Computed values

ωB97X-D3(BJ) predicts that the gas-phase abstraction TaH3Cp2 + CH3 → TaH2Cp2 + CH4 has a length of the reacting Ta–H bond in the first reactant of 1.77 Å, a Mayer bond order of the reacting Ta-H bond in the first reactant of 0.92 and a Hirshfeld atomic charge on tantalum in reactant 1 of 0.25 e. ωB97X-D3(BJ) predicts that the transition state of the gas-phase ligand exchange TaH3Cp2 + SiH2Cl2 → TaH2Cp2Cl + SiH3Cl (singlet path) has an interatomic distance R(Ta-H) of the cleaving bond of 2.31 Å, a Ta–H Mayer BO (bond being broken) of 0.18, an interatomic distance R(Si-Cl) of the cleaving bond of 2.45 Å, a Si–Cl Mayer BO (bond being broken) of 0.47, a Ta-Cl distance (forming bond) of 2.78 Å and a BO_Mayer(Ta–Cl) of the forming bond of 0.49. ωB97X-D3(BJ) gives the transition state of the gas-phase protolysis TaH3Cp2 + PH3 → TaH2(PH2)Cp2 + H2 (singlet path) an interatomic distance R(Ta-H) of the cleaving bond of 1.87 Å, a Ta–H Mayer BO (bond being broken) of 0.48, an interatomic distance R(H-P) of the cleaving bond of 1.80 Å, a H–P Mayer BO (bond being broken) of 0.30, a Ta-P distance (forming bond) of 2.87 Å and a BO_Mayer(Ta–P) of the forming bond of 0.64.